DFT results

crystal & space group & system & theory & remark & ΔE_f [eV] \\
\hline
Ge₃Si₂Sn & P4̄m2 & neutral V_Si defect (site 2 of 2), vs. pure elements, 24 atoms/cell & hybrid DFT (HSE06) & doubtful: it includes the strain energy of another functional's geometry & 2.07 \\
BaO₃Sn₂ & Pca2₁ & neutral V_Sn defect (site 2 of 2), vs. pure elements, 24 atoms/cell & DFT-PBEsol & - & 2.22 \\